Simulation summary

Within r²SCAN+rVV10, Cd3Ge2Se2Te3 [R3m] is found to have a bulk modulus of 46 GPa.

Within r²SCAN+rVV10, Sc2Zr2O [Fd-3m] is found to have a bulk modulus of 97 GPa.

Na3AgCu4O8 [C2/m] was studied in r²SCAN+U, where its bulk modulus equals 68 GPa.

Within DFT-r2SCAN, lanthanum oxide (La2O) [P4/mmm] is found to have a bulk modulus of 74 GPa.

Co4Cu13Mg3O26Pt3Rh3 [R3] was studied in r²SCAN+U, where its bulk modulus equals 169 GPa.

intermetallic Sr3AuSn3 [C2/m] was studied in DFT-r2SCAN, where its bulk modulus equals 41 GPa.

magnesium aluminum silicide (Mg2Al3Si5) [Pm] was studied in DFT-r2SCAN, where its bulk modulus equals 68 GPa.

Within DFT-r2SCAN, SrNi2Ge [Pmmn] is found to have a bulk modulus of 72 GPa.

Within r²SCAN+rVV10, tungsten sulfoselenide [P31m] is found to have a bulk modulus of 47 GPa.

PbSnS2 [P21/c] was studied in r²SCAN+rVV10, where its bulk modulus equals 37 GPa.

monoclinic molybdenum dioxide [P21/c] was studied in DFT-r2SCAN, where its bulk modulus equals 279 GPa.

Within r²SCAN+rVV10, TaCr2 [Fd-3m] is found to have a bulk modulus of 265 GPa.